[r2SCAN meta-GGA] amorphous InGaZnO4 of low density (5.53 g/cm³), Zn atom (with a share of the trapped electrons; neighbours O at 1.98, 2.20 and 2.23 Å; nearest metal Ga at 2.42 Å; 1.77 Å from the defect) at an O vacancy (charge 0; the missing O was bonded to 1 Ga and 2 Zn; nearest metals Ga at 1.4 Å, Zn at 1.8 Å, Ga at 2.9 Å, Zn at 3.1 Å and Ga at 3.8 Å) (remark: not checked against measurements; a learned potential made the glass; with the core hole its sign may differ): initial-state chemical shift of the Zn 1s binding energy from its mean in the defect-free film = 0.74 eV, initial-state zinc 1s core-electron binding energy minus that of the same atom without the defect = 0.47 eV